Computed values

CuAu-I ordered In0.5Ga0.5As (P-4m2), +1% uniaxial strain along [001] by MS2 => strain energy per atom 0.641 meV per atom, uniaxial stress σ (positive in tension) 0.803 GPa
ordered In0.5Al0.5P0.75As0.25 (R3m), +1% uniaxial strain along [0001] by PBEsol => strain energy per atom 0.875 meV per atom, uniaxial stress σ (positive in tension) 1.202 GPa
PbLaO2Br (I4mm), -1% biaxial strain in the (001) plane by PBEsol => strain energy per atom 1.708 meV per atom, mean in-plane normal stress in the tension-positive convention -1.291 GPa
AlB3P4 (Cm), +1.6% biaxial strain in the (010) plane by GFN1-xTB (tight binding) => strain energy per atom 6.415 meV per atom, mean in-plane normal stress in the tension-positive convention 4.397 GPa
zinc blende CdTe (F-43m), +4.5% uniaxial strain along [110] by r2SCAN => strain energy per atom 8.253 meV per atom, uniaxial stress σ (positive in tension) 1.655 GPa
Ag (Fm-3m), -1.5% biaxial strain in the (111) plane by PBEsol (remark: doubtful) => strain energy per atom 5.006 meV per atom
HgO (P3_221), +4.5% biaxial strain in the (11-20) plane, other dimensions held by r2SCAN+D3(BJ) => strain energy per atom 16.86 meV per atom, mean in-plane normal stress in the tension-positive convention 3.212 GPa
Al3GaN3As (P3m1), -1.6% biaxial strain in the (0001) plane by PET-OMAD-S (machine-learned potential) => strain energy per atom 3.492 meV per atom, mean in-plane normal stress in the tension-positive convention -2.042 GPa
ScO2 (C2/m), +3% uniaxial strain along [100], other dimensions held by optB88-vdW => strain energy per atom 9.311 meV per atom, uniaxial stress σ (positive in tension) 9.666 GPa
GeO2 (Pna2_1), +0.5% uniaxial strain along [100] by r2SCAN => strain energy per atom 0.050 meV per atom, uniaxial stress σ (positive in tension) 0.209 GPa
Al3P2As (P3m1), +0.75% uniaxial strain along [1-100] by PET-OMAD-S (machine-learned potential) => strain energy per atom 0.433 meV per atom, uniaxial stress σ (positive in tension) 0.844 GPa
Mg2SSe (P-4m2), +2.4% uniaxial strain along [001], other dimensions held by PET-MAD-S 1.6 (machine-learned potential) => strain energy per atom 2.909 meV per atom, uniaxial stress σ (positive in tension) 1.569 GPa
Hf2MnRh (P4/mmm), +0.8% uniaxial strain along [110] by SevenNet-l3i5 (machine-learned potential) => strain energy per atom 0.166 meV per atom, uniaxial stress σ (positive in tension) 0.401 GPa
ordered Sc0.5In0.25Al0.25N (Cmmm), -2% biaxial strain in the (100) plane by SevenNet-0 (machine-learned potential) => strain energy per atom 12.25 meV per atom, mean in-plane normal stress in the tension-positive convention -9.143 GPa
BeS (P-3m1), -3% biaxial strain in the (0001) plane, other dimensions held by PBEsol+D3(BJ) => strain energy per atom 20.09 meV per atom, mean in-plane normal stress in the tension-positive convention -7.731 GPa
SiO2 (Cc), +1.6% biaxial strain in the (010) plane by r2SCAN+D4 => strain energy per atom 1.951 meV per atom, mean in-plane normal stress in the tension-positive convention 1.325 GPa
Ga2SeTe2 (Imm2), +2% biaxial strain in the (001) plane by LDA => strain energy per atom 4.387 meV per atom, mean in-plane normal stress in the tension-positive convention 1.306 GPa
Sc5LaO9 (Cm), -2.4% uniaxial strain along [010] by r2SCAN => strain energy per atom 5.073 meV per atom, uniaxial stress σ (positive in tension) -5.758 GPa
ZrS2 (P6_3mc), +3% uniaxial strain along [11-20] by LDA => strain energy per atom 7.428 meV per atom, uniaxial stress σ (positive in tension) 3.683 GPa
Si2CN4 (Aea2), +2.4% uniaxial strain along [100] by PBEsol => strain energy per atom 3.205 meV per atom, uniaxial stress σ (positive in tension) 3.260 GPa
27R-SiC (R3m), +1.5% uniaxial strain along [1-100] by non-SCC DFTB (tight binding) => strain energy per atom 3.122 meV per atom, uniaxial stress σ (positive in tension) 6.150 GPa
InHg2CuTe4 (Cm), +2.4% biaxial strain in the (010) plane by r2SCAN => strain energy per atom 8.574 meV per atom, mean in-plane normal stress in the tension-positive convention 1.729 GPa
SnNiLuLi (F-43m), +1% biaxial strain in the (001) plane by r2SCAN => strain energy per atom 1.861 meV per atom, mean in-plane normal stress in the tension-positive convention 1.774 GPa
C15 TiCo2 (Fd-3m), +2% biaxial strain in the (110) plane by MEAM (force field) => strain energy per atom 9.744 meV per atom, mean in-plane normal stress in the tension-positive convention 6.300 GPa